Q: What does DFT-r2SCAN give for a CHo6Tl2(331) slab (space group Fm-3m)?
A: The electron work function is 3.33 eV.

Q: What does DFT-r2SCAN give for Au3LaSi2 (space group C2/m)?
A: The shear modulus is 30 GPa and the Young's modulus is 82 GPa.

Task: estimate the DFT-HSE06 result for O4TeZn (space group P2/c).
Answer: calculated E_gap 2.71 eV

Task: estimate the DFT-r2SCAN result for YNiGeSi (space group Cmcm).
Answer: width of the photon-energy range with indefinite permittivity 0.00 eV, chroma √(a*² + b*²) 2, CIE L* 76, a* value 0.00, CIELAB yellow-blue coordinate b* 2 and smallest eigenvalue of the plasma frequency tensor 3.98 eV